DFT results

R8 Ge by PW91 (remark: doubtful: it includes the strain energy of another functional's geometry) → relative energy ΔE vs. the lonsdaleite-type polymorph 128.7 meV per atom
c-Si by DFT (PBE) → relative energy ΔE vs. the lonsdaleite-type polymorph -11.36 meV per atom